Calculated properties

formula; symmetry; case; theory; remark; result
gamma-BaAlF5; P21; -; r²SCAN; without LO-TO splitting; top zone-centre optical mode 731 cm^-1
Sr2ZrTiO6; I4/m, No. 87; -; r²SCAN; -; "strongest infrared line wavenumber 183 cm^-1; IIR of the strongest band 3985 km/mol; total intensity of the IR-active modes 16400 km/mol; highest LO frequency of the IR-active modes 750 cm^-1"
BaBiRuO6; P312, No. 149; -; r2SCAN and HSE06; -; "elastic stiffness constant C11 175 GPa; elastic stiffness constant C12 97.8 GPa; elastic stiffness constant C13 51.4 GPa; elastic stiffness constant C33 92.7 GPa; elastic stiffness constant C44 32.2 GPa; elastic stiffness constant C15 -13.9 GPa"
Cs2RbV3F12; P-1, No. 2; calculated at 300 K; r2SCAN+U; -; "cubic anharmonic force as a percentage of the harmonic force at classical thermal displacements 21; percent of heat-carrying phonon scattering due to four-phonon processes 24; tunnelling contribution as a percentage of thermal conductivity 43"
Sn2OF5; C2/m, No. 12; -; r²SCAN; -; "average on-site IFC (Sn) 393 N/m; average on-site IFC (O) 254 N/m; average on-site IFC (F) 122 N/m"
CuMgMn3O8; Cm, No. 8; -; r2SCAN+U and HSE06; -; highest LO frequency of the IR-active modes 737 cm^-1
Sn4TeS3; Pm; electrons; HSE06 + SOC; -; "Seebeck coefficient α for a doping density of 1e+18/cm³ at 900 K -130 μV K⁻¹; Seebeck coefficient α for a doping density of 1e+19/cm³ at 900 K -426 μV K⁻¹; Seebeck coefficient α for a doping density of 1e+20/cm³ at 900 K -266 μV K⁻¹; Seebeck coefficient α for a doping density of 1e+21/cm³ at 900 K -122 μV K⁻¹"
InAl2N3; Cc, No. 9; calculated at 600 K; r²SCAN; -; "phonon frequency below which 50% of the heat is carried 77 cm^-1; phonon frequency below which 90% of the heat is carried 289 cm^-1"
Sr3Al2Sn2; Immm; electrons; HSE06 + SOC; -; "maximum PF/τ at 300 K 0.033 ×10¹⁰ W/(m K² s); maximum PF/τ at 600 K 0.23 ×10¹⁰ W/(m K² s); maximum PF/τ at 900 K 0.64 ×10¹⁰ W/(m K² s)"
LiBaPO4; P31c, No. 159; positive charge carriers (holes); HSE06 + SOC; -; "Seebeck coefficient α for a doping density of 1e+18/cm³ at 600 K 772 μV K⁻¹; Seebeck coefficient α for a doping density of 1e+19/cm³ at 600 K 574 μV K⁻¹; Seebeck coefficient α for a doping density of 1e+20/cm³ at 600 K 377 μV K⁻¹; Seebeck coefficient α for a doping density of 1e+21/cm³ at 600 K 189 μV K⁻¹"
BaCa4Co2N4; P4/ncc, No. 130; calculated at 600 K; r²SCAN; -; "median MFP of heat-carrying phonons 15 nm; median group speed of heat-conducting phonon modes 2.7 km/s; τ_median of heat-conducting phonons 6.5 ps"
Ga2O(PO4); P-1; at 600 K; r²SCAN; -; "median MFP of heat-carrying phonons 2.3 nm; median group speed of heat-conducting phonon modes 3.2 km/s; τ_median of heat-conducting phonons 0.81 ps"
ordered Ba0.75Sr0.25O; Cmmm, No. 65; n-type conduction; HSE06 + SOC; -; "Seebeck coefficient α for a doping density of 1e+18/cm³ at 300 K -471 μV K⁻¹; Seebeck coefficient α for a doping density of 1e+19/cm³ at 300 K -282 μV K⁻¹; Seebeck coefficient α for a doping density of 1e+20/cm³ at 300 K -131 μV K⁻¹; Seebeck coefficient α for a doping density of 1e+21/cm³ at 300 K -37 μV K⁻¹"
Ba2MnF6; P-3m1, No. 164; -; HSE06; -; "high-frequency relative permittivity 2.48; optical refractive index 1.57; linear birefringence 0.004; reflectance in the transparent region below the gap 0.050; electronic polarizability αe 10.7 Å³ per formula unit"
PtInF6; P-1; at 300 K; r²SCAN; -; "lattice contribution to the thermal conductivity along a within one grain of size 100 nm 3.1 W/(m K); lattice thermal conductivity along the b axis within a single 100 nm grain 4.4 W/(m K); single-grain lattice thermal conductivity κl (c axis, 100 nm grain) 5.6 W/(m K)"
BaBe(PO4)F; Cc, No. 9; -; r²SCAN; signs depend on the cell's orientation; "electro-optical coefficient r13 1.25 pm/V; electro-optical coefficient r42 1.13 pm/V; electro-optical coefficient r51 1.02 pm/V; electro-optical coefficient r11 0.43 pm/V"